Within rev-vdW-DF2, Al(acac)I adsorbed on Al/Ni-terminated NiAl(110) (acac: acetylacetonate) (remark: some starts fell apart, so it may be short-lived) is found to have a Al-I bond length within the adsorbate of 2.63 Å.
Within rev-vdW-DF2, Al(N(CH3)2)2I adsorbed on Al/Sc-terminated Al3Sc(111) (remark: some starts fell apart, so it may be short-lived) is found to have a Al-I bond length within the adsorbate of 2.57 Å.
Within rev-vdW-DF2, Al(C2H5)I(ads) on Al3Ti(110) with Al termination is found to have a Al-I bond length within the adsorbate of 2.83 Å.